First-principles data

crystal	symmetry	theory	mass per unit volume [g/cm^3]	energy relative to the most stable decomposition products [meV/atom]
IrNiMg₂O₆	R3, rhombohedral	r2SCAN+U	6.39	28